First-principles data

crystal, symmetry, experiment, functional, result
Al2 Ce1 La1 O6, R32, -, r²SCAN+U, D_calc 6.58 g/cc
Fe1 Mn2 P4 W1, Cc, -, r²SCAN, E_form -0.43 eV atom⁻¹
O3-type sodium chromium disulfide, R3̄m, "ordered moment 2.48 μB (for Cr, powder neutron diffraction)", r²SCAN+rVV10, highest magnetic moment on any atom 2.81 μB; magnetic polarization J 0.50 T; energy advantage of parallel spin alignment over the best alternative arrangement -0.1 meV per magnetic atom
LuAlO₃ (LuAP), R3̄, -, GGA-PBEsol, calculated electronic band gap 4.34 eV
Bi6O13, Imm2, -, r²SCAN+D4, E_form -0.95 eV atom⁻¹
Au8 Pd2 Zn5 Zr5, I4/mmm, -, GGA-PBE, calculated electronic band gap 0.00 eV
Fe1 Li2 O4, Fddd, -, r²SCAN+U, D_calc 2.94 g/cc; ΔE vs. competing phases 244 meV per atom
Hf2 Mg3 S8 Ta2, Cm, -, r²SCAN, D_calc 6.63 g/cc; ΔE vs. competing phases 67 meV per atom; atomisation energy per atom 5.30 eV atom⁻¹